Formula	Symmetry	Method	Calculated Eg [eV]
NaTaF6	R-3m	AM05	6.4
UPTe	P4/nmm	WC	0.0